{"formula": "BHF* → BF* + H* on Mo(110)", "xc": "rev-vdW-DF2", "B-H distance in the transition state (breaking bond) [Å]": 1.61, "magnitude of the transition state's imaginary frequency (rigid slab) [cm-1]": 241, "net Bader charge on the adsorbate in the transition state [e]": -0.71, "zero-point correction to the forward barrier [eV]": -0.07}